| Compound | Case | Theory | Remark | E$_{B}$(Hf 4f7/2) − E$_{B}$(substrate Hf 4f7/2) [eV] |
|---|---|---|---|---|
| amorphous HfO2 with 6.7 F per nm² | surface Hf atom (bonded to 7 O, and to F of the adsorbate; 4.5 Å below the adsorbate-free surface's top heavy atom) beside reacted ClF3 (split into ClF2 (on Hf) and F (on Hf)), coverage 0.84 per nm² | HSE06 ΔSCF on r2SCAN+rVV10 geometries | its lab check passed, but had no case like this; one small patch, and a learned potential made the glass; the surface is metastable, as it has a lower form; other products may be lower; less sure for a transition metal in a compound | 0.15 |